DFT results

Mo3Se2STe3, two-dimensional crystal by Stillinger-Weber (force field) (remark: doubtful: the cell and its end members may not have kept one structure) -> enthalpy of mixing from the two-dimensional end members MoSeTe and MoSTe of the same structure type 0.029 meV atom⁻¹